Crystal & Case & Functional & Remark & Mean Br-Hf ICOHP (added Br bonded to 1 Hf) [eV] & Mean Br-Hf bond order ICOBI (added Br bonded to 1 Hf) \\
\hline
hydroxylated monoclinic HfO2(-111) surface bearing 2.3 terminal OH/nm² and 2.3 bridging OH/nm², after 1.5 OH/nm² were substituted by Br & 1.31 nm² cell & r²SCAN+rVV10 & from a provisional projection & -3.07 & 0.53 \\